## low-density a-InGaZnO4 (ρ = 4.75 g/cm³), O atom (of a hydroxyl; neighbours Ga at 1.82 Å (which has 4 O), In at 2.24 Å (6 O); H at 1.006 Å; 1.01 Å from the defect) at interstitial H (charge -1; as a hydroxyl; nearest metals Ga at 2.4 Å, In at 2.5 Å, In at 2.6 Å, In at 2.8 Å and Ga at 3.0 Å)
r2SCAN meta-GGA results
remark: such values missed their lab check; a learned potential made the glass; it may ionize in a larger cell; metals trap two of the electrons, and in HSE06 such forms are almost never as stable as charge +1
electric quadrupole coupling constant C_Q of the O-17 nucleus: 5.41 MHz
quadrupolar asymmetry parameter ηQ: 0.77